First-principles data

Within r2SCAN, ZrNi2Rh in P4/mmm is found to have a bulk modulus of 196 GPa.

A neutral vacant O site (Va_{O}) in Ru2Bi5O12 in C2/m was studied in r2SCAN, where its change in total supercell magnetisation on introducing a vacancy equals 0.01 μB.

Within r2SCAN, Tl4Sm5 in I4/mmm is found to have a V/N of 29.1 Å³/atom.

An interstitial N atom (N_{i}) in ordered AlAs0.5P0.5 in P-4m2 was studied in r2SCAN, against HSE06's band edges, where its donor level below the CBM equals 1.57 eV, its acceptor ionization energy ΔEA from the valence band edge equals 1.44 eV and its depth of the defect's deepest level from the nearer band edge equals 0.48 eV.

Within r2SCAN+rVV10, the (11-20) surface of Li4Hf3S8 in R-3m (atoms: as cut) is found to have a depth of the valence band maximum below the vacuum level in semilocal DFT of 5.35 eV and a depth of the conduction band minimum below the vacuum level in semilocal DFT of 3.77 eV.

Within r2SCAN, monoclinic cobalt diarsenide is found to have a bulk modulus of 142 GPa.

Cr2MnNa2O6 in Cmcm was studied in r2SCAN+U, where its V/N equals 10.9 Å³/atom.

WNCl3 (tungsten nitride trichloride) in P-1 was studied in r2SCAN+D4, where its exfoliation energy normalised by in-plane area equals 8.5 meV/Å^2, its monolayer ionization potential equals 7.773 eV, its net magnetic moment per unit area of a freestanding monolayer equals 0 μB per nm², its calculated offset of the lowest direct gap above the band gap Eg in a free-standing single layer equals 0.00 eV and its calculated band gap increase from bulk to freestanding monolayer equals 0.06 eV.

NbBi3O7 in C222_1 was studied in r2SCAN, where its self-trapped electron level depth equals 0.49 eV, its self-trapping energy EST for electrons equals 0.11 eV and its Nb-centered electron polaron level depth equals 0.49 eV.

Within r2SCAN+rVV10, CdHgAsCl in Pmma is found to have a magnetization M of 0.00 μB/atom.

The (010) surface of AgGeSiP3 in Cc was studied in the study of adsorption in HSE06+D4 (starting from r2SCAN's structures), where its oxygen adsorption energy E_ads at the HSE06-D4 level equals 0.03 eV, its sulfur adsorption energy E_ads at the HSE06-D4 level equals -0.38 eV and its ΔE_O* − ΔE_S* at the HSE06-D4 level equals 0.41 eV.

Within an optimally tuned hybrid (PBE-based), Ba3Lu2O6 in I4/mmm is found to have a tuned short-range Fock exchange fraction α of 25.5 % and a WF spread Ω for the orbital used to tune the hybrid of 1.50 Å².

Within revTPSS, CaPdSi in P21/c is found to have a density ρ of 5.05 g/cm^3 and a DOS(EF) of 0.43 per eV per atom.

the (0001) SbSiTe3 surface in R-3 was studied in band alignment in G0W0 (on r2SCAN's bands), where its quasiparticle ionisation energy (IE) from G_0W_0 equals 5.28 eV and its electron affinity χ of the lowest-energy surface from G_0W_0 equals 4.27 eV.

Within PET-MAD, on structures that it relaxed and DFT didn't, the (103) Ni2DyP2 surface in I4/mmm (remark: on (103), nearest to Ni) is found to have a MLIP energy of adjacent coadsorbed CH4 fragments (MLIP-relaxed structures) of 0.79 eV.

ZrBi16Lu15O48 in R3 was studied in r2SCAN, where its formation energy from the elements equals -2.51 eV atom⁻¹.